At the MACE-MPA-0 (machine-learned potential) level, CsGeO (I4/mmm) (remark: doubtful: it relaxed to a cell whose proportions differ from the given one's by over 8%; without LO-TO splitting) shows a highest Γ-point phonon frequency of 698 cm-1.
At the DFT (PBEsol) level, Al4 Cd1 Ga2 La1 (P4/mmm) shows a cell volume per atom of 20 Å³ per atom.
According to HSE06 hybrid DFT, Al1 Mn1 O6 Sc2 (R3) has a maximum spin magnetic moment on a single atom of 3.880 Bohr magnetons.
According to HSE06 hybrid DFT, Ag2 Ba1 O3 Se1 Si1 (Cmm2) ((100)-plane biaxial strain: -2%) has a calculated lowest direct bandgap of 1.837 eV, a direction-averaged hole mass m_h (harmonic mean) of 1.296 mₑ, an E_strain of 3.457 meV atom⁻¹ and an average in-plane stress (tensile positive) of -1.553 GPa.
According to r²SCAN+rVV10, Au1 Hf3 (P4/mmm) has a calculated energy band gap of 0.0 eV.
At the r²SCAN+D3(BJ) level, C6H7FO3 (P1) (at 1 GPa) (remark: doubtful) shows a direction-averaged hole mass m_h (harmonic mean) of 6.213 mₑ.
At the SevenNet-l3i5 (machine-learned potential) level, Au3 Ni1 Pt3 Sn1 (Amm2) shows a K_0 of 166 GPa.
At the DFT (PBEsol) level, Ag1 Se2 Y1 (R-3m) (remark: without LO-TO splitting) shows a highest Γ-point phonon frequency of 177 cm-1.
At the HSE06 hybrid DFT level, In1 K2 O4 Sc1 (P-6m2) ((0001)-plane biaxial strain: +1%) shows a calculated lowest direct bandgap of 3.888 eV, an E_strain of 2.113 meV atom⁻¹ and an average in-plane stress (tensile positive) of 2.620 GPa.
At the DFT (PBEsol) level, Ba1 Br1 Sb1 Sr1 (R3m) shows an E_f of -1.5 eV atom⁻¹.
At the r2SCAN meta-GGA level, ordered Pt3In0.5Al0.5 (P4/mmm) shows a C33 of 308.4 GPa, a C44 of 94.55 GPa, a ν (Hill average) of 0.353, a v_L (polycrystal) of 4.352 km s⁻¹, a speed of sound (shear waves, polycrystal) of 2.076 km s⁻¹ and a Θ_D (elastic) of 278.8 K.
According to PET-OMAD-S (machine-learned potential), Ga1 Nb1 Zr1 (I4/mmm) has a K_0 of 122 GPa.
At the r2SCAN meta-GGA level, CoFe3N4 (Pc) shows a lattice parameter a of 5.145 Å, a unit cell dimension b of 5.957 Å, a c of 5.152 Å, a density ρ of 6.299 g cm⁻³, a mean distance to the closest neighbouring atom of 1.809 Å and an interaxial angle β in the conventional cell of 109.4 °.
According to r2SCAN meta-GGA, Al2 Ni1 Pt1 (P4/mmm) (P4/mmm-type order, 67% pairs of dissimilar atoms) has a density ρ of 9.682 g cm⁻³ and a mean distance to the closest neighbouring atom of 2.580 Å.
At the DFT (PBEsol) level, Cd1 Mn1 S2 (Cm) ((100)-plane biaxial strain: -0.5%) shows an electron effective mass of 0.26 mₑ.
At the DFT-LDA level, Fe2 Pu1 (P63/mmc) (remark: doubtful: the cells may be in different spin or electronic states, so their differences needn't come from the stated change) shows a D(E) averaged from about 0.4 eV below to about 0.4 eV above E_F of 2.439 states/eV per atom.
According to r2SCAN meta-GGA, Pd1 Te5 (C2/m) has a lattice parameter a of 7.972 Å, a unit cell dimension b of 4.104 Å, a c of 10.97 Å, a density ρ of 6.896 g cm⁻³, a mean distance to the closest neighbouring atom of 2.812 Å and an interaxial angle β in the conventional cell of 93.23 °.
According to mBJ, KCO2H (Cmcm) has a median energy of optical transitions of 16.73 eV.
At the PET-OMat-S (machine-learned potential) level, Co1 Fe6 Ni3 Pt2 (P4mm) shows a C44 of 117.2 GPa, a ν (Hill average) of 0.296, a v_L (polycrystal) of 5.115 km s⁻¹, a speed of sound (shear waves, polycrystal) of 2.752 km s⁻¹ and a Θ_D (elastic) of 398.6 K.
According to DFT (PBEsol), B2 In2 N5 Sc1 (R3m) (at the lattice parameters of In2GaB2N5) has an electron effective mass of 0.28 mₑ.
At the r2SCAN meta-GGA level, Al2 Co3 Cu2 Pt1 (Pmmm) shows an E_f of -0.3 eV atom⁻¹.
According to r²SCAN+SOC, a sheet of HfTaS2Se2 (+4.8% biaxial strain in its plane) has an electron work function of 5.0 eV.
According to SevenNet-l3i5 (machine-learned potential), Li4Co3IrTe8 (R-3m) has a C11 of 61.51 GPa, a C12 of 32.21 GPa, a C13 of 35.37 GPa, a C33 of 103.1 GPa and a C44 of -9.25 GPa.
According to HSE06 hybrid DFT, wolframite-type magnesium tungstate (P2/c) (under biaxial strain of +1% in the (001) plane, other dimensions fixed) has a mean distance to the closest neighbouring atom of 1.877 Å, a shortest W nearest-neighbour distance of 1.792 Å and a distance from tungsten to the furthest atom in its first coordination sphere of 2.137 Å.
According to r2SCAN meta-GGA, Fe1 W4 (I4/m) (at the lattice parameters of Cr4Fe) has a calculated energy band gap of 0.0 eV.
According to r²SCAN+rVV10, B4 Cr1 Nb4 Os1 (P4/m) has a cell volume per atom of 12 Å³ per atom.
At the rMGGAC level, Al2 S1 Te2 (Imm2) (remark: doubtful) shows an electron effective mass of 0.39 mₑ.
According to DFT-LDA, discandium carbide (P-3m1) ((0001)-plane biaxial strain: -1.5%) has a calculated energy band gap of 0.0 eV.
At the LDA+SOC level, rock-salt lutetium bismuthide (uniaxial strain ε = -1.5% along [001]) shows a D(E) averaged from about 0.2 eV below to about 0.2 eV above E_F of 0.189 states/eV per atom and a mean Fermi speed of 6.865 10⁵ m/s.
At the PET-OMat-S (machine-learned potential) level, CaMn3SiGe3O12 (R-3) (remark: not the ground state) shows a C44 of 102.1 GPa, a ν (Hill average) of 0.257, a v_L (polycrystal) of 7.924 km s⁻¹, a speed of sound (shear waves, polycrystal) of 4.530 km s⁻¹ and a Θ_D (elastic) of 695.0 K.
At the DFT (PBEsol) level, Al2 Cu3 Rh1 Ti2 (P3m1) shows an E_f of -0.4 eV atom⁻¹.
At the DFT (PBEsol) level, ZnGd3O (R-3m) shows a speed of sound (shear waves, polycrystal) of 2.321 km s⁻¹ and a Θ_D (elastic) of 278.8 K.